{"compound": "Li₂TaNbO₆", "space_group": "Pmm2", "system": "neutral antisite Nb on the Ta sublattice (NbTa), relative to the pure elements, supercell of 40 atoms", "method": "rSCAN", "remark": "doubtful: it includes the strain energy of another functional's geometry", "defect formation enthalpy ΔHf [eV]": 1.34}
{"compound": "ZrCoPt₂", "space_group": "P4/mmm", "system": "neutral vacancy on the Zr sublattice (VZr), relative to the pure elements, supercell of 32 atoms", "method": "DFT-PBEsol", "defect formation enthalpy ΔHf [eV]": 4.76}
{"compound": "CdZn₇Te₈", "space_group": "P3m1", "system": "neutral vacancy on the Te sublattice (VTe) (site 8 of 8), relative to the pure elements, supercell of 48 atoms", "method": "PET-OMAD-S+D3(BJ) (machine-learned potential)", "defect formation enthalpy ΔHf [eV]": 3.17}
{"compound": "CdSnAs₂", "space_group": "P4̄m2", "system": "neutral vacancy on the Cd sublattice (VCd), relative to the pure elements, supercell of 32 atoms", "method": "DFT-PBEsol", "remark": "doubtful", "defect formation enthalpy ΔHf [eV]": 1.58}
{"compound": "HfZrC", "space_group": "P3m1", "system": "neutral vacancy on the Zr sublattice (VZr), relative to the pure elements, supercell of 27 atoms", "method": "DFT-HSE06", "remark": "doubtful: it includes the strain energy of another functional's geometry", "defect formation enthalpy ΔHf [eV]": 4.93}
{"compound": "Li4SrBi2", "space_group": "R-3m", "system": "neutral Bi vacancy, 49-atom cell, from the pure elements", "method": "r²SCAN+rVV10", "remark": "doubtful", "defect formation enthalpy ΔHf [eV]": 3.66}
{"compound": "In3BiTe4", "space_group": "I4/mmm", "system": "neutral Bi-on-In antisite (site 2 of 2), 32-atom cell, from the pure elements", "method": "DFT-PBEsol", "defect formation enthalpy ΔHf [eV]": 0.27}
{"compound": "Ca₄PdAu₂Ag", "space_group": "R3̄m", "system": "neutral vacancy on the Au sublattice (VAu), relative to the pure elements, supercell of 32 atoms", "method": "r²SCAN+D3(BJ)+SOC", "remark": "doubtful: it includes the strain energy of another functional's geometry", "defect formation enthalpy ΔHf [eV]": 1.74}
{"compound": "SrY3In4", "space_group": "P4/mmm", "system": "neutral Sr-on-Y antisite (site 3 of 3), 32-atom cell, from the pure elements", "method": "r²SCAN+SOC", "defect formation enthalpy ΔHf [eV]": 0.47}
{"compound": "FeGe₃", "space_group": "P1̄", "system": "neutral vacancy on the Ge sublattice (VGe) (site 2 of 3), 32-atom host supercell, Fe-rich regime", "method": "DFT-PBEsol", "remark": "doubtful", "defect formation enthalpy ΔHf [eV]": 1.01}
{"compound": "HgZn₅Te₆", "space_group": "P3m1", "system": "neutral antisite Zn on the Te sublattice (ZnTe) (site 3 of 6), relative to the pure elements, supercell of 36 atoms", "method": "DFT-r2SCAN", "defect formation enthalpy ΔHf [eV]": 3.84}
{"compound": "Ti₂Fe₂IrRhAl₂", "space_group": "P4̄m2", "system": "neutral antisite Ir on the Al sublattice (IrAl), relative to the pure elements, supercell of 32 atoms", "method": "DFT-r2SCAN", "remark": "doubtful", "defect formation enthalpy ΔHf [eV]": 2.85}